CH4(ads) → CH3(ads) + H(ads) on Ru(0001) at a CH precoverage of 13.8 nm⁻², surface cell area 1.02 nm² by RPBE//rev-vdW-DF2 -> activation barrier from the adsorbed reactant 2.49 eV, reverse activation barrier from the separately adsorbed products 0.13 eV, energy of the transition state relative to the gas-phase reactant 2.58 eV, energy of the transition state less that on the clean surface, both relative to the gas 1.50 eV
the reaction SiH3N(C(CH3)(NCH(CH3)2))(CH(CH3)2)* → iPr-amd* + SiH3* on Co/Si-terminated CoSi(100), iPr-amd: N,N'-diisopropylacetamidinate by RPBE//rev-vdW-DF2 (remark: a lower path, on which other bonds change too, may exist; it probably has a faster way to split) -> activation barrier from the adsorbed reactant 1.79 eV, energy of the transition state relative to the gas-phase reactant 1.55 eV
the reaction CCHCH2CCCHC* → CHCCCH2CHC* + C* on Ir(111) by r2SCAN+rVV10//rev-vdW-DF2 (remark: the same calculation in rev-vdW-DF2 missed its lab check) -> activation barrier from the adsorbed reactant 1.51 eV
WO3(a) → WO2(a) + O(a) on the W(110) facet by optB88-vdW//rev-vdW-DF2 (remark: the same calculation in rev-vdW-DF2 missed its lab check) -> activation barrier from the adsorbed reactant 0.53 eV, energy of the transition state relative to the gas-phase reactant -5.49 eV